DFT results

formula  symmetry  method  rigidity modulus [GPa]  Young's modulus [GPa]
ZrTi2  P6/mmm, hexagonal  LDA  43  115
Pd4Au4In  I4/mmm, tetragonal  r²SCAN  37  102
AgZnGaTe3  Cm, monoclinic  r²SCAN  20  52
Sr3Rh4Ga4  I-43m, cubic  r²SCAN  37  97
ordered MgTe0.75S0.25  Pmm2, orthorhombic  r²SCAN+rVV10  15  40
ordered Sr0.8Ca0.2O  R-3m, rhombohedral  r²SCAN+rVV10  64  158
CaRhZn2  Pnma  r²SCAN  24  63
Ca2MgPd2  Immm, orthorhombic  r²SCAN  26  68
La2Pd2In  P4/mbm  r²SCAN+rVV10  28  76
Y2MgIr2  P4/mbm, tetragonal  r²SCAN  30  83
Sr4Ga6O12Te  I-43m, cubic  r²SCAN  23  63
CaGa2I6  R-3, rhombohedral  r²SCAN+rVV10  8  21
Ni4Be3Ge  P4/mmm, tetragonal  r²SCAN+rVV10  98  253
Pb3Fe10SnO20  C2/m, monoclinic  r²SCAN+U  36  96
kappa-phase Zr9Mo4O3  -  r²SCAN  72  190
SrCaCrNbO6  Pc  r²SCAN+U  99  252